Computed values

Crystal & Space group & Case & Theory & Remark & Result \\
\hline
dissociative (e,2e) ionization of gas-phase Al(OH)3 to OH⁺ and neutral Al(OH)2 & - & - & B2GP-PLYP-D3(BJ)//ωB97X-D3(BJ) & not checked against measurements & 0 K thermochemical limit for the reaction 18.42 eV \\
the reaction CH3CHCHCH2* → CH2CHCHCH2* + H* on Rh(111) & - & - & optB88-vdW//rev-vdW-DF2 & not checked against measurements & ΔEr (each adsorbed species calculated separately) -0.12 eV \\
H-terminated Si(110) (one H per surface Si atom) & - & etch step (*Si)(*SiH)2SiCl + H2O(g) → (*Si)(*SiH)SiCl(OH) + *SiH2 (H2O breaking the Si-Si chain bond), 1.25 nm² cell & HSE06-D3(BJ)//r2SCAN+rVV10 & not checked against measurements & ΔE_ads prior to reaction (< 0 when bound) -0.17 eV; energy change on forming the product from the separated reactants 0.64 eV \\
CH3CH2CH3 adsorbate on a Ni/Si-terminated NiSi(010) slab (bulk axes b < a < c) & - & - & detailed balance with unit sticking on optB88-vdW//rev-vdW-DF2 & the same calculation in rev-vdW-DF2 missed its lab check on binding energies & lg(k_des/s⁻¹) at T = 200 °C 11.3; lg(k_des/s⁻¹) at T = 300 °C 11.9; lg(k_des/s⁻¹) at T = 400 °C 12.3 \\
decomposition of surface-bound HCOOH to surface-bound CHOH and O on Mo(110) with 8.9 coadsorbed Cl atoms per nm² & - & 1.12 nm² cell & r2SCAN+rVV10//rev-vdW-DF2 & the same calculation in rev-vdW-DF2 missed its lab check on clean surfaces' barriers; the layer rearranges into a higher form than its reference, and a lower one may exist; any barrier to entering the layer is left out & transition-state level on the energy profile, with the gas-phase reactant as zero -0.01 eV \\
elementary step N2H4(ad) → NH2NH(ad) + H(ad) on acac-modified Ru(0001) (ligand density 2.5 nm⁻²) & - & 1.59 nm² cell, acac: acetylacetonate & optB88-vdW//rev-vdW-DF2 & the same calculation in rev-vdW-DF2 missed its lab check on clean surfaces' barriers; the barrier may be too high, as the path starts above the reactants' lowest state & Ea from the adsorbed reactant 1.29 eV; Ea,rev (from separately adsorbed products) 1.07 eV \\
gas-phase dissociative electron attachment e⁻ + BMe(OH) → BMe + OH⁻ & - & - & CCSD(T)//ωB97X-D3(BJ) & not checked against measurements & 0 K thermochemical limit for the reaction 3.27 eV \\
ZrO2, polar orthorhombic Pca21 structure, O sublattice 1.56% vacant with no charge compensation & - & (111) film at +2% biaxial strain, Zr32O63 cell & DFT (PBEsol) & not checked against measurements & theoretical Eg (counting any defect levels) 1.2 eV \\
tricarbonyl(1,3-cyclohexadiene)ruthenium adsorbed on dried amorphous SiO2, with strained, exposed Si and 1.4 free OH per nm² & - & coverage 0.69 per nm², intact & RPBE-D3//r2SCAN+rVV10 & the same calculation in r2SCAN+rVV10 missed its lab check; one small patch, and a learned potential made the glass; the surface is metastable, as it has a lower form & E_ads (negative for stable adsorption) -0.76 eV \\
O-site N dopant in low-density a-InGaZnO4 (4.75 g/cc) & - & at an O site originally bonded to In at 2.11 Å, In at 2.14 Å, In at 2.26 Å & DD-PBE0 & a learned potential made the glass; not checked against measurements, and a related check on crystals missed; a single hole may be bound too weakly; one site in one model & effective two-electron correlation energy (U_eff) 0.63 eV \\
amorphous indium-gallium oxide (1:5 In:Ga) & - & O atom (of a hydroxyl; neighbours Ga at 1.98 Å (which has 5 O), Ga at 2.24 Å (5 O), In at 2.27 Å (6 O); H at 0.973 Å; 0.97 Å from the defect) at interstitial H (charge -1; as a hydroxyl; nearest metals Ga at 2.5 Å, In at 2.5 Å, Ga at 2.5 Å, Ga at 2.8 Å and In at 2.9 Å) & r2SCAN meta-GGA & not checked against measurements; a learned potential made the glass; metals trap two of the electrons, and in HSE06 such forms are almost never as stable as charge +1; without the cell's charged background, about 0.2 eV higher per unit of positive charge; with the core hole its sign may differ & initial-state oxygen 1s core-electron binding energy minus its mean value in the film without defects 0.87 eV; O 1s BE shift (initial state only, same atom, defective minus pristine) 1.03 eV \\
Cl-terminated Si(001)-(2×1) & - & reaction GeCl2(g) + Cl* → GeCl3* (insertion in a surface bond) at a surface Ge atom next to Ge, 2.36 nm² cell & transition-state theory on ωB97M-V//r2SCAN+rVV10 & not checked against measurements & base-10 logarithm of the rate constant (s⁻¹) at 800 °C, with the adsorbed state as the initial state 7.8; base-10 logarithm of the rate constant (s⁻¹) at 1000 °C, with the adsorbed state as the initial state 8.4 \\
single Mn atom on suspended monolayer h-BN with a B monovacancy, 2% biaxial tension applied & - & - & rev-vdW-DF2 on r2SCAN+rVV10 geometries & the same calculation in r2SCAN+rVV10 missed its lab check & E_sheet + E_free atom − E_sheet+atom at the most stable site 8.39 eV; energy at the penetration transition state, referenced to the free atom -7.85 eV \\
Be-doped zinc-blende ZnO (16.7% of cations replaced) & - & stress-free, one quasi-random Zn40Be8O48 cell & DFT (PBEsol) & the same calculation in HSE06 missed its lab check & theoretical Eg (counting any defect levels) 1.1 eV \\
O2_ad → 2 O_ad step on the Si-terminated (112) slab of tetragonal WSi2 & - & - & r2SCAN+rVV10//rev-vdW-DF2 & the same calculation in rev-vdW-DF2 missed its lab check; it probably has a faster way to split; no saddle, as the path falls straight to the products; a reactant or product has no intact minimum & apparent activation energy along the proposed path, relative to the reactant in the gas phase -2.86 eV \\
amorphous 3:1:2 indium-gallium-zinc oxide & - & Ga atom (neighbours O at 1.80, 1.84, 1.85 and 1.87 Å; nearest metal Zn at 2.87 Å), defect-free, quenched sample 3 & HSE06 ΔSCF on r2SCAN geometries & not checked against measurements; a learned potential made the glass & Ga 2p binding energy relative to the average for gallium in the defect-free film -0.27 eV \\
[Pt(H2O)4]²⁺ + C3H4N2 ⇌ [Pt(C3H4N2)(H2O)3]²⁺ + H2O in water & - & ligand, in any protonation state: pyrazole & ωB97M-V/SMD//B3LYP-D4 with no outer waters & this method missed its lab check; the method's mean absolute error on like measurements is 8.1 log units & lg K for complex formation at 25 °C 12.4; standard Gibbs free energy change for the reaction at 25 °C -71.1 kJ mol⁻¹ \\
the reaction Al(N(CH3)2)I* → AlI* + N(CH3)2* on Al-terminated Al3Ti(110) & - & - & r2SCAN+rVV10//rev-vdW-DF2 & the same calculation in rev-vdW-DF2 missed its lab check & Ea from the adsorbed reactant 1.08 eV \\
interstitial H in amorphous In-Ga-Zn oxide (In:Ga:Zn = 5:1:6) & - & charge -1, as a hydroxyl whose O is bonded to Zn at 1.99 Å, In at 2.28 Å, In at 2.38 Å, with the next O 2.18 Å from H & r2SCAN meta-GGA & a learned potential made the glass; this method's wavenumbers just missed their lab check & calculated harmonic O-H stretch frequency 3588 cm⁻¹; interatomic distance of the O–H bond 0.975 Å; Bader charge on H 0.58 e \\
cubic BN & F-43m, cubic & interstitial Co (Co_i) & r2SCAN with HSE06 band edges & a lower state may be missing; less sure for a partly filled d or f shell; the host's gap may be too narrow & (0/+) donor level above the valence band 3.64 eV; donor ionization energy (0/+) 2.15 eV; acceptor ionization energy (-/0) 3.90 eV; (-/0) acceptor level below the conduction band 1.89 eV \\
gas-phase reaction TaEt5 + NH3 → TaEt4(NH2) + C2H6 & - & - & r2SCAN-D4//PBE0-D3(BJ) & not checked against measurements; the barrier from the reactants' complex may be much higher & enthalpy of activation at 298 K (one step, relative to separated reactants) 29.5 kJ mol⁻¹ \\
V_O near the interface of m-HfO2 (001) over amorphous SiO2 & - & 2.2 Å into the amorphous SiO2 from interface 1, total charge 0, reaction: among the atoms of Si-Si + a free H atom, a step that breaks Si-Si and Si-O and forms Si-H & r2SCAN meta-GGA & one path at one site in one model; not checked against measurements & energy of the final state relative to the neutral site alone and a free H atom -1.39 eV \\
interstitial hydrogen in amorphous indium gallium zinc oxide (In:Ga:Zn = 1:4:1) & - & 174-atom sample no. 7, Fermi level at the conduction band minimum, against ½H2 & HISS & a learned potential made the glass; not checked against measurements; includes a lasting rearrangement of the glass & energy of formation at the most favourable site as a hydroxyl group with two neighbouring trapped electrons (charge -1) 0.16 eV \\
amorphous SiOCN (hydrogen content 11 at.%, cell composition Si40O40N18C10H14) & - & reaction Si-C + NH3 → Si-NH2 + H-C of one molecule with one Si-C bond, at one 1.98 Å bond picked for a low transition state and for a low product, with the attacked Si bonded to 2 O, 1 N and 1 C, and the leaving C to 2 H and 2 Si at angles of 97°, 109° and 140° to the bond & r2SCAN+rVV10 & this method missed its lab check on reaction energies; the glass is a bond-switching model & ΔGr (T = 25 °C, pi = 1 bar for every gas) -2.06 eV; ΔGr (T = 400 °C, pi = 1 bar for every gas) -1.50 eV; ΔGr (T = 900 °C, pi = 1 bar for every gas) -0.81 eV \\